{"compound": "an SnS-type monolayer of SnS", "system": "at +4% strain along the armchair axis with the other axis held, in a form with no polar shift, on the polar form's lattice", "method": "DFT-PBEsol", "remark": "not checked against measurements", "E − E_polar [meV per 4-atom cell]": 32.56}